Simulation summary

1. BaHfP$_2$ (R-3m): r2SCAN meta-GGA bulk modulus 77 GPa